Compound & Symmetry & Case & Functional & Remark & Result \\
\hline
SrLaAg₂Ge₂ & P3̄m1 & - & PET-OMAD-S (machine-learned potential) & doubtful: it relaxed to a cell whose proportions differ from the given one's by over 8% & lowest zone-center optical phonon frequency (negative if imaginary) 54.70 cm⁻¹ \\
Ag3O4 & P21/c & - & MACE-MPA-0 (machine-learned potential) & - & E_form -0.16 eV per atom \\
Hg₂Zn₂S₃Se (010) & Cm & slab thickness = 4.0 Å & DFT (PBEsol) & - & calculated smallest valence-to-conduction band gap at the same k-point 2.050 eV \\
USb₂O₆ & C2/m & two-dimensional crystal, layer count 2 & PBEsol+D3(BJ)-ATM+SOC & - & electron affinity χ 4.49 eV \\
WTa6 & C2/m & - & r2SCAN meta-GGA & - & mean density of states in a window of roughly ±0.4 eV centred on E_F 1.110 states/eV per atom \\
KNa₂VSe₄ (100) & I4̄2m & slab thickness = 3.7 Å & DFT (PBEsol) & - & surface energy 0.25 J m⁻² \\
Zr₂PtSi₂ & P4/mbm & Au_Pt, sublattice concentration 1/6 & r2SCAN+SOC & - & substitution energy 1.50 eV \\
MgCu₂SbS₄ & I4̄2m & Li_Cu, sublattice concentration 1/8 & r2SCAN meta-GGA & - & length of lattice vector a 5.585 Å; unit-cell edge length c 11.01 Å; doped-site bond distance d_avg, averaged over the 4 nearest neighbours 2.422 Å; atomic volume change ΔΩ/Ω_0 0.801 % \\